DFT results

Compound, Theory, Remark, Result
tetragonal Nb5Se4 (100)/cubic SiC2N4 (100) interface, r2SCAN+rVV10, this method failed a lab check: work of separation, work of interfacial separation 0.86 J/m^2
C2/m NbSb2(001) on Pm-3m SrTiO3(100), r2SCAN+rVV10, -, shortest interfacial contact distance 2.09 Å; interface dipole potential step ΔV -0.12 eV
Ir on an amorphous ZrO2 substrate, r2SCAN, a learned potential made the glass, work function of the metal surface exposed by separating the interface 5.216 eV; unrelaxed W_sep 1.939 J/m^2
Nb(110) on KBr(001) (rock salt structure), r2SCAN+rVV10, -, separation between the metal and substrate slabs 2.30 Å